DFT results

[PBEsol ΔSCF on r²SCAN+rVV10 geometries] pristine copper (111) substrate, C atom (bonded to 3 C and As) of intact adsorbed AsH2(tBu), areal coverage of 1.14 per square nanometer (remark: its lab check passed, but had no case like this; the hole is probably overscreened in this small cell): C 1s BE (vs. E_F, one-point calibration to experiment) = 285.20 eV
[PBEsol ΔSCF on r²SCAN+rVV10 geometries] pristine aluminum (111) substrate, C atom (in CO; bonded to O, and to Al of the surface) of the adsorbed product of the step Ni(CO)4 → Ni(CO)3* + CO*, areal coverage of 0.91 per square nanometer (remark: its lab check passed, but had no case like this; the product may have lower forms): C 1s BE (vs. E_F, one-point calibration to experiment) = 285.77 eV
[r²SCAN ΔSCF on r²SCAN+rVV10 geometries] clean β-Ga2O3(010) surface, C atom (in C4H10Al; bonded to 3 H and C; 2.2 Å above the adsorbate-free surface's top heavy atom) of reacted AlEt3 (split into C4H10Al (on Ga and O) and C2H5 (on Ga)), areal coverage of 0.73 per square nanometer (remark: its lab check passed, but had no case like this; the surface is metastable, as it has a lower form; other products may be lower): binding energy E_b of the carbon 1s level with respect to the vacuum level of the surface without adsorbates (calibrated to one measured line) = 290.75 eV
[PBEsol ΔSCF on r²SCAN+rVV10 geometries] (101) surface of α-cristobalite SiO2 with a single-silanol density of 4.9 nm⁻², C atom (bonded to 3 C and Ga; one of 3 alike) of intact adsorbed Ga(tBu)3, areal coverage of 0.61 per square nanometer (remark: its lab check passed, but had no case like this): binding energy E_b of the carbon 1s level with respect to the vacuum level of the surface without adsorbates (calibrated to one measured line) = 288.99 eV
[RPBE ΔSCF on r²SCAN+rVV10 geometries] Ru(0001), with a quarter layer of O in hcp hollows (2×2), C atom (in C4H11NSi; bonded to 3 H and C; 1.7 Å above the adsorbate-free surface's top heavy atom) of reacted SiH3(NEt2) (split into C4H11NSi (on O and Ru) and 2 × H (on Ru)), coverage 0.99 per nm² (remark: its lab check passed, but had no case like this; other products may be lower): C 1s BE (vs. E_F, one-point calibration to experiment) = 284.48 eV
[HSE06 ΔSCF on r²SCAN+rVV10 geometries] bare (100) face of diamond, reconstructed 2×1 with symmetric dimers, surface C atom (bonded to 3 C, and to Hf of the adsorbate; 0.1 Å above the adsorbate-free surface's top heavy atom) beside reacted Hf(NMe2)4 (split into C8H23HfN4 (on C) and H (on C)), areal coverage of 0.99 per square nanometer (remark: its lab check passed, but had no case like this; other products may be lower): binding energy E_b of the carbon 1s level with respect to the vacuum level of the surface without adsorbates (calibrated to one measured line) = 288.92 eV, ΔBE(C 1s) vs. the substrate peak = -2.07 eV
[r²SCAN ΔSCF on r²SCAN+rVV10 geometries] pristine rhodium (111) substrate, C atom (in C2H6N; bonded to 3 H and N; one of 2 alike) of the adsorbed product of the step SiMe3* → SiMe2* + Me* (earlier: SiMe3(NMe2) dissociates at its bond to NMe2), areal coverage of 1.01 per square nanometer (remark: its lab check passed, but had no case like this; the product may have lower forms): C 1s BE (vs. E_F, one-point calibration to experiment) = 285.05 eV
[HSE06 ΔSCF on r²SCAN+rVV10 geometries] bare monoclinic ZrO2(-111), C atom (in C12H29N3Ta; bonded to N and 3 C) of reacted Ta(NtBu)(NEt2)3 (split into C12H29N3Ta (on O and Zr) and C4H10N (on Zr)), coverage 0.56 per nm² (remark: its lab check passed, but had no case like this; other products may be lower): binding energy E_b of the carbon 1s level with respect to the vacuum level of the surface without adsorbates (calibrated to one measured line) = 291.24 eV
[HSE06 ΔSCF on r²SCAN+rVV10 geometries] hydroxylated α-Al2O3(0001), with 15.3 bridging OH per nm², C atom (in a molecule with no bond to the surface; bonded to 2 H, C and Ru; one of 2 alike) of intact adsorbed tricarbonyl(2,3-dimethylbutadiene)ruthenium, coverage 0.73 per nm² (remark: its lab check passed, but had no case like this): binding energy E_b of the carbon 1s level with respect to the vacuum level of the surface without adsorbates (calibrated to one measured line) = 288.53 eV
[PBEsol ΔSCF on r²SCAN+rVV10 geometries] pristine p(2×2)-reconstructed Ge(100) with buckled dimers, C atom (bonded to 3 H and N; one of 8 alike) of intact adsorbed Sn(NMe2)4, areal coverage of 0.78 per square nanometer (remark: its lab check passed, but had no case like this; at best metastable, as a reacted form is lower; less sure, as electrons probably drifted into a level that the hole pulls down): binding energy E_b of the carbon 1s level with respect to the vacuum level of the surface without adsorbates (calibrated to one measured line) = 290.97 eV
[PBEsol ΔSCF on r²SCAN+rVV10 geometries] bare (-111) surface of monoclinic HfO2, C atom (bonded to 3 H and Pt; one of 2 alike) of intact adsorbed Pt(MeCp)Me3, areal coverage of 0.76 per square nanometer (remark: its lab check passed, but had no case like this): binding energy E_b of the carbon 1s level with respect to the vacuum level of the surface without adsorbates (calibrated to one measured line) = 289.34 eV
[HSE06 ΔSCF on r²SCAN+rVV10 geometries] hydroxylated anatase TiO2(001) surface (4.7 terminal OH/nm²), C atom (bonded to H and 2 C; one of 4 alike) of intact adsorbed benzotriazole, areal coverage of 0.78 per square nanometer (remark: its lab check passed, but had no case like this; the real surface's full reconstruction is left out): binding energy E_b of the carbon 1s level with respect to the vacuum level of the surface without adsorbates (calibrated to one measured line) = 290.62 eV
[RPBE ΔSCF on r²SCAN+rVV10 geometries] bare, unpassivated (100) TiN, C atom (in C5O5W; bonded to O and W; one of 5 alike) of the adsorbed product of the step W(CO)6 → W(CO)5* + CO*, areal coverage of 0.86 per square nanometer (remark: its lab check passed, but had no case like this; the program warned about the relaxation's electronic state; the product may have lower forms): C 1s BE (vs. E_F, one-point calibration to experiment) = 285.56 eV
[PBEsol ΔSCF on r²SCAN+rVV10 geometries] clean NiSi(010) (Pnma setting, b the shortest axis), C atom (bonded to 3 H and N; one of 8 alike) of intact adsorbed Zr(NMe2)4, areal coverage of 0.44 per square nanometer (remark: its lab check passed, but had no case like this; the thin slab distorts; the surface is metastable, as it has a lower form; partly dissociated, with a bond stretched by over 18%; a charge-transfer final state, so the main line may lie higher): C 1s BE (vs. E_F, one-point calibration to experiment) = 285.92 eV
[RPBE ΔSCF on r²SCAN+rVV10 geometries] Mo(110)-(2×1)-O (θ = 1/2, 3-fold hollow sites), C atom (bonded to 2 H and 2 C; one of 2 alike) of intact adsorbed tricarbonyl(1,3-cyclohexadiene)ruthenium, areal coverage of 0.89 per square nanometer (remark: its lab check passed, but had no case like this; a bond of the surface opens; the hole is probably overscreened in this small cell; a charge-transfer final state, so the main line may lie higher): C 1s BE (vs. E_F, one-point calibration to experiment) = 285.19 eV
[r²SCAN ΔSCF on r²SCAN+rVV10 geometries] bare bixbyite Y2O3(111), C atom (in C3H9Si; bonded to 3 H and Si, and to Y of the surface) of reacted SiMe3Cl (split into C3H9Si (on O and Y) and Cl (on Y)), coverage 0.52 per nm² (remark: its lab check passed, but had no case like this; other products may be lower): binding energy E_b of the carbon 1s level with respect to the vacuum level of the surface without adsorbates (calibrated to one measured line) = 289.62 eV
[HSE06 ΔSCF on r²SCAN+rVV10 geometries] bare GaN(10-10), C atom (in C6O5W; bonded to O and W, and to N of the surface) of reacted W(CO)6 (split into C6O5W (on Ga and N) and O (on Ga)), coverage 1.01 per nm² (remark: its lab check passed, but had no case like this; other products may be lower; less sure, as electrons probably drifted into a level that the hole pulls down): binding energy E_b of the carbon 1s level with respect to the vacuum level of the surface without adsorbates (calibrated to one measured line) = 291.84 eV
[HSE06 ΔSCF on r²SCAN+rVV10 geometries] clean β-Si3N4(10-10) surface, C atom (in C6H17HfN3; bonded to 3 H and N; 3.3 Å above the adsorbate-free surface's top heavy atom; one of 2 alike) of reacted Hf(NMe2)4 (split into C6H17HfN3 (on N and Si), H (on N) and C2H6N (on Si)), areal coverage of 0.76 per square nanometer (remark: its lab check passed, but had no case like this; other products may be lower): binding energy E_b of the carbon 1s level with respect to the vacuum level of the surface without adsorbates (calibrated to one measured line) = 291.61 eV
[HSE06 ΔSCF on r²SCAN+rVV10 geometries] (0001)-oriented wurtzite-phase ZnO, surface-hydroxylated to 5.6 bridging OH groups/nm², C atom (in C4H10Ga; bonded to 3 H and C; one of 2 alike) of reacted GaEt3 (split into C4H10Ga (on O) and C2H5 (on Zn)), areal coverage of 0.92 per square nanometer (remark: its lab check passed, but had no case like this; the slab has an unscreened polarization field; the slab's own field lowers the top's lines by roughly 0.2 eV against the substrate's; other products may be lower): binding energy E_b of the carbon 1s level with respect to the vacuum level of the surface without adsorbates (calibrated to one measured line) = 287.89 eV
[HSE06 ΔSCF on r²SCAN+rVV10 geometries] Si0.5Ge0.5(100) slab with one Si-bound OH and one Ge-bound H per dimer, alternating between the two sides of the row, C atom (in C6H18N3Ti; bonded to 3 H and N; one of 6 alike) of the adsorbed product of the step O-H* + Ti(NMe2)4 → O-Ti(NMe2)3* + HNMe2, areal coverage of 0.82 per square nanometer (remark: its lab check passed, but had no case like this; one random arrangement of the alloy; the product may have lower forms): binding energy E_b of the carbon 1s level with respect to the vacuum level of the surface without adsorbates (calibrated to one measured line) = 290.13 eV
[RPBE ΔSCF on r²SCAN+rVV10 geometries] bare θ-TaN(0001), ending in Ta, C atom (in C2H5O; bonded to 3 H and C) of reacted EtOH (split into C2H5O (on Ta) and H (on Ta)), areal coverage of 1.12 per square nanometer (remark: its lab check passed, but had no case like this; the surface is metastable, as it has a lower form; other products may be lower): C 1s BE (vs. E_F, one-point calibration to experiment) = 284.99 eV
[r²SCAN ΔSCF on r²SCAN+rVV10 geometries] amorphous InGaZnO4 with a surface OH density of 6.9 nm⁻², C atom (in C6H17HfN2O; bonded to 3 H and C; one of 2 alike) of the adsorbed product of the step O-Hf(NEtMe)3* + H2O → O-Hf(NEtMe)2(OH)* + HNEtMe (earlier: Hf(NEtMe)4 binds at O-H and loses NEtMe as HNEtMe), areal coverage of 0.86 per square nanometer (remark: its lab check passed, but had no case like this; one small patch, and a learned potential made the glass; the surface is metastable, as it has a lower form; the product may have lower forms): binding energy E_b of the carbon 1s level with respect to the vacuum level of the surface without adsorbates (calibrated to one measured line) = 289.00 eV
[r²SCAN ΔSCF on r²SCAN+rVV10 geometries] AlN(0001), with three F for every four top Al atoms, C atom (in C3H9Si; bonded to 3 H and Si; one of 3 alike) of reacted SiMe3Cl (split into C3H9Si (on F) and Cl (on Al)), coverage 1.00 per nm² (remark: its lab check passed, but had no case like this; the slab has an unscreened polarization field; the slab's own field lowers the top's lines by roughly 0.55 eV against the substrate's; other products may be lower): binding energy E_b of the carbon 1s level with respect to the vacuum level of the surface without adsorbates (calibrated to one measured line) = 289.32 eV
[r²SCAN ΔSCF on r²SCAN+rVV10 geometries] pristine tungsten (110) substrate, C atom (in C8H21N2Si; bonded to H, N and C, and to 2 W of the surface) of reacted SiH2(NEt2)2 (split into C8H21N2Si (on W) and H (on W)), areal coverage of 0.67 per square nanometer (remark: its lab check passed, but had no case like this; other products may be lower): C 1s BE (vs. E_F, one-point calibration to experiment) = 285.49 eV